First-principles data

Calculations on a Zn atom (bonded to 4 O; 2.82 Å from the defect) at interstitial H (charge -1; as a hydroxyl; nearest metals Zn at 2.5 Å, Ga at 2.7 Å, Zn at 2.7 Å, In at 2.8 Å and Zn at 2.8 Å) in amorphous-phase InGaZnO4 with r2SCAN (remark: such values missed their lab check; a learned potential made the glass; metals trap two of the electrons, and in HSE06 such forms are almost never as stable as charge +1; includes a lasting rearrangement of the glass) yield an electric quadrupole interaction constant C_Q(⁶⁷Zn) of 17.2 MHz and a quadrupolar asymmetry of 0.24.